Calculated properties

| formula | space group | case | functional | remark | result |
|---|---|---|---|---|---|
| W2C | P-31m | Pd on C's site, the lowest of the inequivalent sites | DFT-r2SCAN | not checked against measurements | defect formation energy of dissolved Pd, carbon chemical potential from diamond, Pd from its bulk 4.86 eV |
| bare Pd(111) slab | - | surface Pd atom (bonded to 9 Pd, and to C of the adsorbate; 0.2 Å above the adsorbate-free surface's top heavy atom; one of 2 alike) beside reacted GaEt3 (split into C2H5Ga (on Pd) and 2 × C2H5 (on Pd)), coverage 0.95 per nm² | r2SCAN ΔSCF on r2SCAN+rVV10 geometries | its lab check passed, but had no case like this; other products may be lower | EB(Pd 3d5/2) (EF = 0, calibrated to one experimental line) 335.93 eV; ΔBE(Pd 3d5/2) vs. the substrate peak 0.85 eV; initial-state component of the Pd 3d5/2 binding energy shift with respect to the substrate line 0.31 eV; Pd 3d5/2 XPS shift due to final-state effects, measured from the substrate's own peak 0.54 eV |
| interstitial C near the interface of amorphous SiO2 on amorphous InGaZnO4 | - | 1.4 Å into the amorphous InGaZnO4 from interface 2, bonded to 1 Ga + 2 O at charge +2, bonded to 2 O + 1 Zn at charge 0, Fermi level at the VBM of amorphous InGaZnO4, against graphite | HISS | one site in one model; includes a wider rearrangement of the stack; the defect moves or rebonds away from this site; not converged with the cell's size; not checked against measurements | formation energy of the defect with charge q = 0 2.09 eV |
| Mo((CH3)3CNH2)((CH3)3CN)(NH) adsorbed on Mo/N-terminated β-Mo2N(001) | - | - | rev-vdW-DF2 | - | nearest-neighbour H_ads–Mo_surf distance 2.10 Å |
| bond-breaking step CH3OH* → CH3* + OH* on Ru(0001) with a pre-adsorbed (Cp) layer of 1.9 nm⁻² | - | 1.59 nm² cell | RPBE//rev-vdW-DF2 | the reactant is unbound in this method, so this means little | activation barrier relative to the adsorbed reactant 1.69 eV |
| monoclinic WO3 | No. 14 | rhenium substitutional on tungsten (Re_{W}) | DFT-r2SCAN | - | number of unpaired electrons per defect of charge +1 0.0; number of unpaired electrons per defect of charge 0 1 |
| adsorbate-free Ni(111) surface | - | ordered monolayer of the phosphonic acid C11H25O3P (R-PO(OH)2 → RPO3H* + ½ H2, R = undecyl) | BEEF-vdW on rev-vdW-DF2 geometries | this kind of calculation missed its lab check | surface density that minimises the energy per adsorbed molecule (3.21, 3.85 and 4.81 compared) 4.81 molecules/nm² |
| a-In–Ga–Zn–O with cation ratio In:Ga:Zn = 10:1:1 | - | O atom (bonded to 4 In; 3.77 Å from the defect) (the lower in coupling of 2 such) at an O vacancy with one H 3.3 Å away (charge -1; as H on metal; the missing O was bonded to 2 Ga and 1 Zn; the metals nearest to the vacant site are Ga at 1.6 Å, In at 2.0 Å, Ga at 2.2 Å, Zn at 3.3 Å and In at 3.7 Å) | DFT-r2SCAN | such values missed their lab check; a learned potential made the glass; it may ionize in a larger cell; metals trap two of the electrons, and in HSE06 such forms are almost never as stable as charge +1; includes a lasting rearrangement of the glass | oxygen-17 quadrupolar coupling C_Q -2.82 MHz; ηQ 0.87 |